Computed values

At the r²SCAN level, GdWC2 in Pnma (remark: the magnetic order is undecided) shows a net magnetic moment μ of 0.00 μB/atom. According to r2SCAN+rVV10, NbKSe2 in #194 has a compression modulus of 66 GPa. At the r²SCAN level, Zr4CoPd4Pb4 in P-42m shows a compression modulus of 121 GPa. At the r2SCAN+rVV10 level, TiHf2N4 in #36 shows a volumetric mass density of 9.91 g/cc, an energy relative to competing phases of 31 meV atom⁻¹, a cohesive energy of 7.21 eV atom⁻¹ and a density of states at the Fermi level of 0.02 per eV per atom.